DFT results

r2SCAN+U run on La2 Mn1 O6 V1 (P2_1/c, monoclinic) finished: average Bader volume of La = 17.6 Å³, average Bader volume of Mn = 8.9 Å³, average Bader volume of V = 6.8 Å³, average Bader volume of O = 12.3 Å³
r2SCAN run on Sn3 Sr2 (P4/mbm, tetragonal) finished: resistivity × MFP, worst axis = 28.1 ×10⁻¹⁶ Ω m²
r2SCAN run on Ba1 In6 Sn1 (P4/mmm, tetragonal) (remark: metallic, and in good metals electrons carry most of the heat) finished: K/G = 3.19, longitudinal acoustic velocity = 2.96 km/s, transverse speed of sound = 1.39 km/s, average acoustic velocity = 1.57 km/s, Debye temperature = 150 K, minimum phonon thermal conductivity = 0.33 W/m-K
r2SCAN+rVV10 run on Cl6 H4 N1 Sb1 (C2/c, monoclinic) finished: N-site Vzz = -0.062 ×10²¹ V/m², asymmetry parameter η of the N EFG tensor = 0.84, absolute value of eQV_zz/h at the nitrogen nucleus = 0.031 MHz, frequency of the uppermost N NQR line = 0.029 MHz, Sb-site Vzz = -1.65 ×10²¹ V/m², asymmetry parameter η of the Sb EFG tensor = 0.18
r2SCAN+rVV10 run on As1 Na2 Rb1 S4 (I-42m, tetragonal) finished: S-site Vzz = 22.1 ×10²¹ V/m², asymmetry parameter η of the S EFG tensor = 0.02, absolute value of eQV_zz/h at the sulfur nucleus = 37.0 MHz, frequency of the uppermost S NQR line = 18.5 MHz
r2SCAN+rVV10 run on Ac2 Ir1 Te1 (R-3m, rhombohedral) finished: resistivity × MFP, worst axis = 21.9 ×10⁻¹⁶ Ω m²
r2SCAN run on Ca2NiC4 (Ibam) finished: electron effective mass me* along the c direction = 0.19 m0, electron effective mass along a = 0.90 m0, effective mass of electrons along the crystallographic b axis = 3.6 m0
r2SCAN+rVV10 run on Fr3SbH2 (P-1), 121Sb Mössbauer spectrum finished: isomer shift (IS) at the Sb site relative to InSb = 0.51 mm/s, quadrupolar coupling constant at the Sb nucleus = -18.39 mm/s, Sb-site Vzz = 41.9 ×10²¹ V/m², asymmetry parameter η of the Sb EFG tensor = 0.07
r2SCAN run on Cu1 La2 Si1 (Amm2, orthorhombic) (remark: metallic, and in good metals electrons carry most of the heat) finished: K/G = 2.22, longitudinal acoustic velocity = 3.73 km/s, transverse speed of sound = 1.98 km/s, average acoustic velocity = 2.21 km/s, Debye temperature = 223 K, minimum phonon thermal conductivity = 0.49 W/m-K
r2SCAN run on Au4 Mg3 Sn1 (Im-3m, cubic) finished: closest Au–Sn contact distance = 2.88 Å, closest Mg–Au contact distance = 2.88 Å
r2SCAN + spin-orbit coupling run on C18H17IO3 (P2_1, monoclinic) finished: electronic band gap at the r2SCAN+SOC level = 1.92 eV
r2SCAN+rVV10 run on Cs2 I6 Li1 Pu1 (C2/m, monoclinic) finished: net spin moment = 0.0 μB/atom
r2SCAN+rVV10 run on Cl8 Tl5 Y1 (C2, monoclinic) finished: E_f = -1.6 eV per atom
r2SCAN run on Mg2CuIn8 (P4/mmm) finished: calculated E_gap = 0.0 eV
r2SCAN run on Al1 Ge3 Sm2 (Pnma, orthorhombic) finished: cell volume per atom = 22 A^3/atom
r2SCAN+U run on F6 Fe4 O1 (C2/c, monoclinic) finished: C44 = 39.9 GPa, C55 = 35.3 GPa, C66 = 35.6 GPa, C15 = -15.3 GPa, C25 = 6.4 GPa, C35 = -11.2 GPa
r2SCAN run on AlB2-type vanadium diboride finished: free-carrier plasma energy without interband screening = 6.16 eV, minimum principal-axis bare plasma energy ħω_p,min = 5.81 eV, first (lowest) plasmon energy = 11.70 eV, threshold photon energy ħω_ib for interband absorption = 0.64 eV, −Re(ε)/Im(ε) at a wavelength of 633 nm = 0.51, solar absorptance at zero transmittance = 37 %
r2SCAN run on Y5Ag (P4/mmm) finished: Ag-site Vzz = -4.25 ×10²¹ V/m², asymmetry parameter η of the Ag EFG tensor = 0.00
r2SCAN run on La2Ni2Ag (Cmmm) finished: NN Ni–Ni separation = 2.46 Å, closest Ni–Ag contact distance = 2.83 Å, closest La–Ni contact distance = 2.94 Å
r2SCAN run on Fe1 Ga2 Sc1 (Pnma, orthorhombic) finished: ωp = 3.28 eV, root mean square (RMS) electron velocity on the Fermi surface = 3.99 ×10⁵ m/s, product of electrical resistivity ρ and carrier mean free path λ = 19.4 ×10⁻¹⁶ Ω m², smallest intraband plasma frequency = 2.55 eV, max. plasma freq. = 3.88 eV, ρλ product along the best axis = 13.9 ×10⁻¹⁶ Ω m²
HSE06 run on F3 Li1 V1 (R3c, rhombohedral) finished: calculated E_gap = 3.8 eV
r2SCAN+rVV10 run on UOIBr (Pc) finished: magnetic polarization J = 0.23 T
r2SCAN+rVV10 run on Ba3 I2 Si1 (Fddd, orthorhombic) finished: K/G = 1.79, longitudinal acoustic velocity = 2.97 km/s, transverse speed of sound = 1.68 km/s, average acoustic velocity = 1.87 km/s, Debye temperature = 159 K, minimum phonon thermal conductivity = 0.29 W/m-K
r2SCAN run on Eu1 Ni6 S8 (R-3, rhombohedral) finished: ωp = 0.97 eV, root mean square (RMS) electron velocity on the Fermi surface = 1.22 ×10⁵ m/s, product of electrical resistivity ρ and carrier mean free path λ = 71.8 ×10⁻¹⁶ Ω m², smallest intraband plasma frequency = 0.90 eV, max. plasma freq. = 1.10 eV, ρλ product along the best axis = 61.5 ×10⁻¹⁶ Ω m²